Crystal & Case & Theory & Remark & Strain energy relative to the stress-free cell [meV per formula unit] & Mean in-plane stress (positive if tensile) [GPa] \\
\hline
TiO$_{2}$ in the rutile structure & film orientation: (101), biaxial strain: -1%, SG: P21/c & DFT (PBEsol) & not checked against measurements & 7.1 & -3.8 \\